DFT results

An O atom (neighbours Ga at 1.84 Å (which has 4 O), In at 2.06 Å (4 O), In at 2.22 Å (6 O); 2.46 Å from the defect) at an O vacancy (charge +2; the missing O was bonded to 2 In and 1 Ga; nearest metals Ga at 2.1 Å, In at 2.5 Å, In at 2.5 Å, Ga at 2.6 Å and Ga at 3.3 Å) in InGaZnO₄ in the amorphous phase (broadening of 1 eV, energy axis shifted so the ZnO peak matches experiment) was studied in r2SCAN with a full core hole (remark: not checked against measurements; a learned potential made the glass), where its O K-edge XAS peak cross-section (1st of 2 peaks) equals 0.97 Mb and its O K-edge absorption cross section at the 2nd of 2 peaks equals 0.58 Mb.